First-principles data

- tetragonal Zr2Co2In (P4/mbm, #127): r2SCAN mean Zr on-site force constant 134 N/m, mean Co on-site force constant 118 N/m, mean In on-site force constant 105 N/m